DFT results

compound; symmetry; case; theory; remark; ε_⊥ (normal to the (001) plane) [%]
Nb4Mo; No. 87; -1% biaxial strain in the (001) plane; r2SCAN; -; 1.161
Cu2VS4; No. 111; +2.4% biaxial strain in the (001) plane; r²SCAN+D3(BJ); -; -2.403
Ba2SrRuO6; No. 87; -0.5% biaxial strain in the (001) plane; r2SCAN; not the ground state; 0.384
YScIn2N4; No. 99; +2% biaxial strain in the (001) plane; HSE06; -; -1.568
ordered In0.25Ga0.5Al0.25P; No. 111; -0.5% biaxial strain in the (001) plane; r2SCAN; -; 0.454
CoPt8; No. 139; -0.75% biaxial strain in the (001) plane; r2SCAN; -; 0.959
tristrontium aluminate; No. 139; -0.8% biaxial strain in the (001) plane; r2SCAN; -; 0.418
tetragonal yttrium dicarbide; No. 139; +1% biaxial strain in the (001) plane; r2SCAN; -; -0.108
chalcopyrite magnesium silicon arsenide; -; -1.5% biaxial strain in the (001) plane; HSE06; -; 2.060
Cu2Co2PtNi; No. 123; -0.5% biaxial strain in the (001) plane; r2SCAN; -; 0.686
CaCuTeF; P4/nmm; +1.5% biaxial strain in the (001) plane; HSE06; -; -1.636
ordered Sc0.5Al0.5N; No. 115; +2% biaxial strain in the (001) plane; r2SCAN; -; -2.644
SrMgPtGe2; No. 119; +2.25% biaxial strain in the (001) plane; r2SCAN; -; -1.690
TaNb2Mo5; No. 139; -1.5% biaxial strain in the (001) plane; r2SCAN; -; 1.132
Ta4AlW5; P4/mmm; -0.5% biaxial strain in the (001) plane; r2SCAN; -; 0.486
MgHg4STe4; I-4m2; -1.5% biaxial strain in the (001) plane; r2SCAN; -; 2.148
AgInAt4; No. 82; -0.8% biaxial strain in the (001) plane; r2SCAN; -; 0.918
CaAl2Te4; No. 125; -1% biaxial strain in the (001) plane; r2SCAN; -; 0.367
PbTi2SnO6; No. 38; +2.4% biaxial strain in the (001) plane; r2SCAN; -; -5.809
MgFePt2; No. 123; +1% biaxial strain in the (001) plane; r2SCAN; -; -0.968
In2SnS; No. 122; -0.75% biaxial strain in the (001) plane; r2SCAN; -; 0.808
Ti3Co2Cu; P4/mmm; +1.5% biaxial strain in the (001) plane; r2SCAN; -; -1.562
FeCo2Sb; No. 139; -1% biaxial strain in the (001) plane; PBEsol; -; 1.310
Mg2Zn3O5; I4/mmm; +2% biaxial strain in the (001) plane; r2SCAN; -; -1.778